Crystal; Space group; Case; Functional; Result
LiSrVF6; P-31c; -; PBE+U; heat of formation -3.59 eV atom⁻¹
Ba2LaAg3O6; P4/mmm, tetragonal; (110) in-plane biaxial strain of +4.5%; GGA-PBEsol; "a 4.116 Å; c lattice constant 12.90 Å; ρ 6.349 g/cm³; mean nearest-neighbour (NN) spacing 2.235 Å; shortest Ba nearest-neighbour distance 2.849 Å; longest Ba bond length in the first coordination shell 3.090 Å"
Ag6STeI2; C2; -2.25% uniaxial strain along [001]; PET-OMAD-S (machine-learned potential); "strain energy E_s 0.712 meV atom⁻¹; stress along the uniaxial loading direction (positive for tension) -0.430 GPa"
AlTaO4; Cmc21; -; r2SCAN meta-GGA; heat of formation -2.99 eV atom⁻¹